First-principles data

When Sn-substituted AlN (P63mc, Al-site dopant fraction 2.78%, dopant concentration 1.3×10²¹ cm⁻³) (periodic array of neutral dopants, at the undoped r2SCAN lattice, no spin-orbit coupling) is calculated with LAK on r2SCAN geometries (remark: not checked against measurements), the mean energy of the minority-spin Sn p level in the conduction band (above the valence band edge) is 6.25 eV, the bottom of the minority-spin Sn p level in the conduction band (above the valence band edge) is 6.06 eV, the top of the minority-spin Sn p level in the conduction band (above the valence band edge) is 6.43 eV, the filling of the minority-spin Sn p level in the conduction band is 0.0 % and the share on Sn of the minority-spin Sn p level in the conduction band is 28 %.